| Compound | Space group | Case | Method | Remark | Result |
|---|---|---|---|---|---|
| Sn<sub>4</sub>Ge<sub>4</sub>Se<sub>5</sub>Te<sub>3</sub> | Pm, #6 | sheet, 2 layers | HSE06 | doubtful: the cells may differ in a second way, such as a distortion that only some of them made, so their differences needn't come from the stated change | computed bandgap 0.6 eV |
| HfNb<sub>3</sub>WC<sub>5</sub> (hafnium niobium tungsten carbide) | R3m, #160 | point defect Zr<sub>Hf</sub>, 1 in 4 | PBEsol | doubtful: the cells may differ in a second way, such as a distortion that only some of them made, so their differences needn't come from the stated change | substitution energy E<sub>sub</sub> 0.1 eV |
| TiCrIr6 | P-6m2 | - | optPBE-vdW | - | mean density of states in a window of roughly ±0.4 eV centred on E<sub>F</sub> 0.630 states/eV per atom |
| Zr<sub>2</sub>Ta<sub>2</sub>AlC<sub>3</sub> (zirconium tantalum aluminum carbide) | P3m1, #156 | - | OFR2 | - | mean density of states in a window of roughly ±0.4 eV centred on E<sub>F</sub> 0.336 states/eV per atom |
| intermetallic HfRuGa(10-10) | P-62m, #189 | 12.1 Å film | PBEsol | - | workfunction 4.3 eV |
| arsenopyrite-type IrN<sub>2</sub> | - | - | r²SCAN | - | mean atomic volume 9 Å^3/atom |
| La<sub>8</sub>SbP<sub>3</sub>Te<sub>4</sub> | R-3m, #166 | - | MS-PBEl | - | mean density of states in a window of roughly ±0.4 eV centred on E<sub>F</sub> 0.413 states/eV per atom |
| Ta5Nb4Pd | P4/mmm | (101) surface, 12.8 Å film | r2SCAN+SOC | - | workfunction 3.6 eV |
| Co<sub>5</sub>B<sub>2</sub>P | Fmmm, #69 | point defect Ru<sub>Co</sub> (4-fold site), 1 in 20 | PBEsol | doubtful: it relaxed to a cell whose proportions differ from the given one's by over 8% | substitution energy E<sub>sub</sub> 1.1 eV |
| Sc<sub>6</sub>PtSe<sub>2</sub> (scandium platinum selenide) | P-62m, #189 | (10-10) slab, 19.4 Å film | PBEsol | - | workfunction 3.3 eV |
| ScMoB<sub>2</sub> (scandium molybdenum boride) | Amm2, #38 | (010) slab, 9.7 Å film | PBEsol | - | mean density of states in a window of roughly ±0.2 eV centred on E<sub>F</sub> 0.662 states/eV per atom |
| intermetallic Ta<sub>3</sub>Al(010) | Cmcm, #63 | 4.7 Å film | HSE06 | - | mean density of states in a window of roughly ±0.2 eV centred on E<sub>F</sub> 0.680 states/eV per atom |